Computed values

triclinic gallium aluminum indium nitride Ga2AlIn3N6 [P1] / MACE-MPA-0+D3(BJ) (machine-learned potential) / bulk modulus 136 GPa
A15 Ti3Au, Fe substitutional on Ti, site fraction 1/24 / vdW-DF / N(E) within ~0.4 eV of EF 1.083 states/eV per atom / near-EF spin polarization 0.06 % / net spin magnetic moment per cell 0.622 Bohr magnetons / maximum local spin moment 1.651 Bohr magnetons
tetragonal HfCoPt2 intermetallic [P4/mmm], Au substitutional on Pt, with 25% gold / WC / N(E) within ~0.4 eV of EF 0.559 states/eV per atom / near-EF spin polarization -41.59 % / net spin magnetic moment per cell 0.734 Bohr magnetons / maximum local spin moment 0.441 Bohr magnetons
La2Ni3IrGe4 [Cmm2] / rVV10 / N(E) within ~0.4 eV of EF 0.687 states/eV per atom